First-principles data

At the transition-state theory on r2SCAN+rVV10 level, the reaction O-H* + RuCpEt(CO)2 → O-RuEt(CO)2* + CpH (RuCpEt(CO)2 = dicarbonyl(cyclopentadienyl)(ethyl)ruthenium) at a full inhibitor layer of bis(dimethylamino)dimethylsilane (bound by SiMe2(NMe2)2 + H* → SiC4H12N* + C2H7N; 0.7 per nm²) on methylated amorphous SiO2 with 2.8 Si-CH3/nm² and 1.4 OH/nm² (model of SiOCH) (1.45 nm² cell, gas at 10 Pa) (remark: not checked against measurements; one patch of a glass that a learned potential made; the slab may have a lower form; with estimated vibrations) shows an Arrhenius activation energy of the reaction from the adsorbed state at 250 °C of 1.67 eV, a log₁₀ of the Arrhenius prefactor for the surface reaction starting from the adsorbed state, in s⁻¹, at 250 °C of 12.4, a base-10 logarithm of the unimolecular rate constant from the adsorbed state in s⁻¹ at 250 °C of -3.7, a log10 of the reverse rate constant in s⁻¹ at 250 °C of 11.0, a kB T² d ln k_des/dT for the gaseous product at 250 °C of 0.82 eV and a base-10 logarithm of the Arrhenius A factor for release of the gaseous product from the surface, in s⁻¹, at 250 °C of 17.5.